| crystal | symmetry | method | remark | magnetization M [μ_B/atom] |
|---|---|---|---|---|
| V | Im-3m | r2SCAN meta-GGA | - | 0.0 |
| BaCoTeO$_6$ | P312 | r2SCAN meta-GGA | the magnetic order is undecided | 0.1 |
| HfW$_7$ | Im-3m | r2SCAN meta-GGA | - | 0.0 |
| SrLaMgTaO6 | P21 | r2SCAN meta-GGA | - | 0.0 |
| BaAgBiSe$_3$ | P2$_1$/c | HSE06 hybrid DFT | - | 0.0 |
| PrScS$_3$ | Pnma | r2SCAN+rVV10 | 4f moments left out | 0.0 |
| lead zirconium oxide | R-3 | HSE06+D3 | - | 0.0 |
| NaAlP2S6 | Fdd2 | r2SCAN meta-GGA | - | 0.0 |
| Hf$_7$TiO$_{16}$ | P1 | r2SCAN meta-GGA | - | 0.0 |
| Tm$_5$Al$_2$O$_2$ | Imma | r2SCAN meta-GGA | 4f moments left out | 0.0 |
| Pd$_2$SnSe$_3$ | P-3m1 | r2SCAN meta-GGA | - | 0.0 |
| Hg$_2$Cd$_2$ZnTe$_5$ | I-4m2 | r2SCAN+rVV10 | - | 0.0 |
| KTlBr4 | Pnna | HSE06 hybrid DFT | - | 0.0 |
| SrCa$_4$O$_5$ | C2/m | r2SCAN meta-GGA | - | 0.0 |
| Ho$_6$HgSe$_4$ | Cmcm | r2SCAN+rVV10 | 4f moments left out | 0.0 |
| LiZrSb | P4/nmm | r2SCAN+D4 | - | 0.0 |
| Ca$_5$ScO$_6$ | C2/m | r2SCAN meta-GGA | - | 0.0 |
| Ba12Pd5Cu | C2/m | r2SCAN+rVV10 | - | 0.0 |
| CaLu$_2$O$_4$ | Cmcm | PBE0 | - | 0.0 |
| MgMo$_2$O$_4$ | Fd-3m | r2SCAN+U | - | 0.0 |
| Sc$_2$InAl | Fm-3m | r2SCAN meta-GGA | - | 0.0 |
| ScIr$_2$Si$_2$ | I4/mmm | r2SCAN meta-GGA | - | 0.0 |
| Ba$_4$Fe$_2$S$_4$I$_5$ | I4/m | r2SCAN meta-GGA | - | 0.0 |
| orthorhombic sodium tetrahydroborate | - | r2SCAN meta-GGA | - | 0.0 |